Simulation summary

| compound | symmetry | functional | result |
|---|---|---|---|
| CrV(PO4)2 | #1 | r2SCAN+U | number of electrons in occupied 2p states per O atom 5.0; occupied O 2p band centre relative to the VBM -4.79 eV |
| tetragonal zircon bismuth vanadate | #141 | r²SCAN | number of electrons in occupied 2p states per O atom 4.9; occupied O 2p band centre relative to the VBM -2.45 eV |
| NpNi2Si2 | #139 | r²SCAN | number of electrons in occupied 3p states per Si atom 2.9; DOS-weighted average of E − E_F over occupied Si 3p states -3.51 eV |
| Ti4MoBi | #12 | r²SCAN | number of electrons in occupied 3d states per Ti atom 2.9; DOS-weighted average of E − E_F over occupied Ti 3d states -1.28 eV; number of electrons in occupied 4d states per Mo atom 5.5; DOS-weighted average of E − E_F over occupied Mo 4d states -1.81 eV; number of electrons in occupied 6s states per Bi atom 1.6; DOS-weighted average of E − E_F over occupied Bi 6s states -12.07 eV |
| Tl2CeNpO6 | #225 | r2SCAN+U | number of electrons in occupied 4f states per Ce atom 0.9; occupied Ce 4f band centre relative to the VBM -1.79 eV; number of electrons in occupied 6d states per Np atom 1.7; occupied Np 6d band centre relative to the VBM -3.82 eV; number of electrons in occupied 5f states per Np atom 3.5; occupied Np 5f band centre relative to the VBM -1.81 eV |
| AcRhTeO6 | #149 | r²SCAN | number of electrons in occupied 4d states per Rh atom 7.3; occupied Rh 4d band centre relative to the VBM -1.98 eV; number of electrons in occupied 6d states per Ac atom 0.9; occupied Ac 6d band centre relative to the VBM -4.25 eV; number of electrons in occupied 5f states per Ac atom 0.4; occupied Ac 5f band centre relative to the VBM -3.59 eV |
| Cu2Au4Al | #139 | r²SCAN | number of electrons in occupied 3d states per Cu atom 9.8; DOS-weighted average of E − E_F over occupied Cu 3d states -2.70 eV; number of electrons in occupied 5d states per Au atom 9.7; DOS-weighted average of E − E_F over occupied Au 5d states -4.93 eV; number of electrons in occupied 3p states per Al atom 2.7; DOS-weighted average of E − E_F over occupied Al 3p states -4.53 eV |
| Gd(HF)(BF4)2F | #11 | r²SCAN | number of electrons in occupied 5d states per Gd atom 0.9; occupied Gd 5d band centre relative to the VBM -2.87 eV; number of electrons in occupied 4f states per Gd atom 7.0; occupied Gd 4f band centre relative to the VBM -1.01 eV; number of electrons in occupied 2p states per B atom 0.8; occupied B 2p band centre relative to the VBM -4.61 eV |
| TlMgRu2O8 | C2/m | r²SCAN | number of electrons in occupied 2p states per O atom 4.7; DOS-weighted average of E − E_F over occupied O 2p states -4.28 eV |
| Zn4Se3S | P-43m | r²SCAN | number of electrons in occupied 3d states per Zn atom 10; occupied Zn 3d band centre relative to the VBM -6.36 eV; number of electrons in occupied 4p states per Se atom 5.2; occupied Se 4p band centre relative to the VBM -2.41 eV; number of electrons in occupied 3p states per S atom 5.2; occupied S 3p band centre relative to the VBM -2.89 eV |
| GdYAg2O4 | P-3m1 | r²SCAN | number of electrons in occupied 4d states per Ag atom 9.7; occupied Ag 4d band centre relative to the VBM -2.49 eV; number of electrons in occupied 5d states per Gd atom 1.2; occupied Gd 5d band centre relative to the VBM -2.75 eV; number of electrons in occupied 4f states per Gd atom 7.1; occupied Gd 4f band centre relative to the VBM -2.37 eV |
| La6FeAg2 | #14 | r²SCAN | number of electrons in occupied 5d states per La atom 2.3; DOS-weighted average of E − E_F over occupied La 5d states -1.30 eV; number of electrons in occupied 4f states per La atom 0.1; DOS-weighted average of E − E_F over occupied La 4f states -1.15 eV; number of electrons in occupied 3d states per Fe atom 7.0; DOS-weighted average of E − E_F over occupied Fe 3d states -1.67 eV |
| beta-Ga2O3 | C2/m | r²SCAN | number of electrons in occupied 4s states per Ga atom 0.5; occupied Ga 4s band centre relative to the VBM -5.64 eV; number of electrons in occupied 4p states per Ga atom 0.7; occupied Ga 4p band centre relative to the VBM -3.41 eV; number of electrons in occupied 2p states per O atom 4.9; occupied O 2p band centre relative to the VBM -2.41 eV |
| C6H2NF5 | #9 | r2SCAN+rVV10 | number of electrons in occupied 2p states per C atom 2.3; occupied C 2p band centre relative to the VBM -6.40 eV; number of electrons in occupied 1s states per H atom 0.5; occupied H 1s band centre relative to the VBM -7.91 eV; number of electrons in occupied 2p states per N atom 4.1; occupied N 2p band centre relative to the VBM -5.72 eV |
| TiCoRuZn | #216 | r²SCAN | number of electrons in occupied 3d states per Ti atom 2.9; DOS-weighted average of E − E_F over occupied Ti 3d states -2.02 eV; number of electrons in occupied 3d states per Co atom 7.9; DOS-weighted average of E − E_F over occupied Co 3d states -1.66 eV; number of electrons in occupied 4d states per Ru atom 7.7; DOS-weighted average of E − E_F over occupied Ru 4d states -2.08 eV |
| BaPt6B4 | P-3m1 | r²SCAN | number of electrons in occupied 5p states per Ba atom 6.0; DOS-weighted average of E − E_F over occupied Ba 5p states -13.05 eV; number of electrons in occupied 5d states per Pt atom 8.9; DOS-weighted average of E − E_F over occupied Pt 5d states -3.39 eV; number of electrons in occupied 2p states per B atom 2.6; DOS-weighted average of E − E_F over occupied B 2p states -4.72 eV |
| Th2Ru2Tl | Cmmm | r²SCAN | number of electrons in occupied 6s states per Tl atom 1.4; DOS-weighted average of E − E_F over occupied Tl 6s states -6.88 eV; number of electrons in occupied 6p states per Tl atom 1.9; DOS-weighted average of E − E_F over occupied Tl 6p states -1.87 eV |
| HfPt5As | P4/mmm | r²SCAN | number of electrons in occupied 4p states per As atom 3.5; DOS-weighted average of E − E_F over occupied As 4p states -5.89 eV |
| AuO(OH) | #2 | r²SCAN | number of electrons in occupied 5d states per Au atom 8.8; occupied Au 5d band centre relative to the VBM -4.15 eV; number of electrons in occupied 2p states per O atom 4.9; occupied O 2p band centre relative to the VBM -4.10 eV; number of electrons in occupied 1s states per H atom 0.3; occupied H 1s band centre relative to the VBM -7.63 eV |
| C13H12N2O4S2 | #2 | r2SCAN+rVV10 | number of electrons in occupied 2p states per N atom 3.3; occupied N 2p band centre relative to the VBM -4.41 eV; number of electrons in occupied 3p states per S atom 3.8; occupied S 3p band centre relative to the VBM -3.43 eV |
| Mg2InSn3 | Cmmm | r²SCAN | number of electrons in occupied 5p states per Sn atom 2.9; DOS-weighted average of E − E_F over occupied Sn 5p states -3.03 eV |
| NaSr3FeO6 | #167 | r2SCAN+U | number of electrons in occupied 3d states per Fe atom 5.6; occupied Fe 3d band centre relative to the VBM -5.22 eV; number of electrons in occupied 2p states per O atom 5.1; occupied O 2p band centre relative to the VBM -1.63 eV |
| BaNi3Ge2 | #194 | r²SCAN | number of electrons in occupied 4p states per Ge atom 3.4; DOS-weighted average of E − E_F over occupied Ge 4p states -3.23 eV |
| Sr2PdRhO6 | #12 | r²SCAN | number of electrons in occupied 4d states per Pd atom 8.4; DOS-weighted average of E − E_F over occupied Pd 4d states -2.68 eV; number of electrons in occupied 4d states per Rh atom 6.6; DOS-weighted average of E − E_F over occupied Rh 4d states -4.72 eV; number of electrons in occupied 2p states per O atom 5.0; DOS-weighted average of E − E_F over occupied O 2p states -3.01 eV |